Calculated properties

| compound | symmetry | system | method | remark | volume [Å³ per atom] |
|---|---|---|---|---|---|
| Ti2ZrGeO8 | I-42m, #121 | - | PBEsol | - | 10 |
| PtPd2Au | P4/mmm, #123 | +2% isotropic strain within the (001) plane | HSE12s+SOC | - | 16 |
| Hg3Bi3Te5Se | Cm, #8 | - | HSE06 | doubtful: the cells may differ in a second way, such as a distortion that only some of them made, so their differences needn't come from the stated change | 32 |
| Cu3Ge | P63/mmc, #194 | - | PET-OMat-S (machine-learned potential) | - | 13 |